Formula  Case  Functional  Remark  Ga 1s XPS binding energy shift (initial-state approximation) referenced to the mean of all Ga sites in the defect-free film [eV]  Defect-induced initial-state shift in the Ga 1s binding energy of the same atom [eV]
amorphous InGaZnO4 (cooled at 270 K/ps)  Ga atom (bonded to 4 O; 2.96 Å from the defect) at interstitial H (charge -1; as a hydroxyl; nearest metals Ga at 2.5 Å, Ga at 2.6 Å, Zn at 2.6 Å, Ga at 2.8 Å and Zn at 2.9 Å)  r²SCAN  not checked against measurements; a learned potential made the glass; it may ionize in a larger cell; metals trap two of the electrons, and in HSE06 such forms are almost never as stable as charge +1; without the cell's charged background, about 0.2 eV higher per unit of positive charge; with the core hole its sign may differ  0.05  0.04
glassy Ga2O3  Ga atom (bonded to 4 O; 3.39 Å from the defect) at an O vacancy holding two H (charge 0; as two H on metals; the missing O was bonded to 3 Ga; nearest metals Ga at 1.6 Å, Ga at 1.8 Å, Ga at 2.7 Å, Ga at 2.8 Å and Ga at 3.4 Å)  r²SCAN  not checked against measurements; a learned potential made the glass; with the core hole its sign may differ  0.37  0.01
amorphous In-Ga-Zn oxide (In:Ga:Zn = 1:2:1)  Ga atom (bonded to 4 O; 4.00 Å from the defect) at an O vacancy (charge 0; the missing O was bonded to 3 In and 1 Ga; nearest metals In at 1.3 Å, Ga at 2.0 Å, In at 2.4 Å, In at 2.5 Å and Zn at 3.1 Å)  r²SCAN  not checked against measurements; a learned potential made the glass; with the core hole its sign may differ  0.36  0.04
amorphous InGaZnO_x (In/Ga/Zn molar ratio 2/2/1)  Ga atom (bonded to 4 O; 2.87 Å from the defect) at interstitial H (charge +1; as a hydroxyl; nearest metals Ga at 2.4 Å, Zn at 2.5 Å, Ga at 2.5 Å, Ga at 2.8 Å and In at 2.9 Å)  r²SCAN  not checked against measurements; a learned potential made the glass; includes a lasting rearrangement of the glass; without the cell's charged background, about 0.2 eV higher per unit of positive charge; with the core hole its sign may differ  0.10  0.16
amorphous InGaZnO_x (In/Ga/Zn molar ratio 2/1/1)  Ga atom (bonded to 5 O; 2.43 Å from the defect) at an O vacancy holding one H (charge +1; as H on metal; the missing O was bonded to 2 Ga and 1 Zn; nearest metals Ga at 1.9 Å, Zn at 1.9 Å, Ga at 2.4 Å, Ga at 2.4 Å and Ga at 3.4 Å)  r²SCAN  not checked against measurements; a learned potential made the glass; without the cell's charged background, about 0.2 eV higher per unit of positive charge; with the core hole its sign may differ  -0.12  0.32
amorphous InGaZnO_x (In/Ga/Zn molar ratio 2/1/3)  Ga atom (bonded to 5 O; 2.79 Å from the defect) at an O vacancy (charge 0; the missing O was bonded to 1 In, 1 Ga and 2 Zn; nearest metals Ga at 1.7 Å, In at 1.9 Å, Zn at 2.0 Å, Zn at 2.6 Å and Ga at 2.8 Å)  r²SCAN  not checked against measurements; a learned potential made the glass; it may ionize in a larger cell; with the core hole its sign may differ  -0.16  -0.21
amorphous InGaZnO_x (In/Ga/Zn molar ratio 1/3/2)  Ga atom (bonded to 3 O and 1 H; to 4 O without the defect; 1.73 Å from the defect) at an O vacancy holding one H (charge +1; as H on metal; the missing O was bonded to 3 Ga; nearest metals Ga at 1.7 Å, Ga at 2.0 Å, Ga at 2.2 Å, Ga at 3.5 Å and Ga at 3.5 Å)  r²SCAN  not checked against measurements; a learned potential made the glass; without the cell's charged background, about 0.2 eV higher per unit of positive charge; with the core hole its sign may differ  0.58  0.97
amorphous Ga-Zn oxide (Ga:Zn = 1:1)  Ga atom (with a share of the trapped electrons; neighbours O at 1.84, 1.85 and 1.98 Å; nearest metal Ga at 2.51 Å; 1.45 Å from the defect) at an O vacancy (charge 0; the missing O was bonded to 2 Ga and 2 Zn; nearest metals Ga at 1.4 Å, Ga at 1.6 Å, Zn at 2.3 Å, Zn at 2.8 Å and Zn at 2.9 Å)  r²SCAN  not checked against measurements; a learned potential made the glass; with the core hole its sign may differ  0.32  0.25
amorphous In-Ga-O with In:Ga = 1:5  Ga atom (with a share of the trapped electrons; neighbours O at 1.92, 1.93, 2.00 and 2.15 Å; nearest metal Ga at 2.44 Å; 1.85 Å from the defect) at an O vacancy (charge 0; the missing O was bonded to 3 Ga; nearest metals Ga at 1.5 Å, Ga at 1.8 Å, Ga at 2.1 Å, Ga at 3.2 Å and Ga at 3.5 Å)  r²SCAN  not checked against measurements; a learned potential made the glass; with the core hole its sign may differ  -0.13  -0.17
amorphous Ga-Zn-O with Ga:Zn = 5:1  Ga atom (bonded to 5 O; 3.53 Å from the defect) at interstitial H (charge -1; as a hydroxyl; nearest metals Ga at 2.3 Å, Zn at 2.8 Å, Ga at 3.0 Å, Ga at 3.1 Å and Ga at 3.1 Å)  r²SCAN  not checked against measurements; a learned potential made the glass; metals trap two of the electrons, and in HSE06 such forms are almost never as stable as charge +1; without the cell's charged background, about 0.2 eV higher per unit of positive charge; with the core hole its sign may differ  -0.01  0.12
amorphous InGaZnO_x (In/Ga/Zn molar ratio 3/1/2)  Ga atom (bonded to 4 O; 3.33 Å from the defect) at an O vacancy (charge +2; the missing O was bonded to 4 In; nearest metals In at 2.0 Å, In at 2.3 Å, In at 2.4 Å, In at 2.4 Å and Ga at 3.3 Å)  r²SCAN  not checked against measurements; a learned potential made the glass; includes a lasting rearrangement of the glass; without the cell's charged background, about 0.2 eV higher per unit of positive charge; with the core hole its sign may differ  0.06  0.13
amorphous InGaZnO_x (In/Ga/Zn molar ratio 2/3/1)  Ga atom (with a share of the trapped electrons; neighbours O at 1.83, 1.87 and 1.90 Å; nearest metal Ga at 2.59 Å; 1.48 Å from the defect) at an O vacancy (charge 0; the missing O was bonded to 1 In and 2 Ga; nearest metals Ga at 1.5 Å, Ga at 1.5 Å, In at 2.3 Å, Ga at 2.7 Å and Ga at 3.5 Å)  r²SCAN  not checked against measurements; a learned potential made the glass; with the core hole its sign may differ  0.08  0.10